Computed values

molybdenum silicide MoSi2 (I4/mmm), Si-rich by 0.2 at.% by PBEsol + transition-state theory with r²SCAN vibrations (remark: the same calculation in r2SCAN missed its lab check on diffusion in compounds; a lower path may exist; may not be converged with the cell's size) -> in-plane (basal) diffusion activation energy Q of Mo at 300 °C (net atomic transport, not tracer) 4.19 eV, log10 D of Mo (D in cm²/s, net transport, not tracer) at 100 °C, perpendicular to the c axis -60.7, log10 D of Mo (D in cm²/s, net transport, not tracer) at 300 °C, perpendicular to the c axis -40.8, log10 D of Mo (D in cm²/s, net transport, not tracer) at 400 °C, perpendicular to the c axis -35.4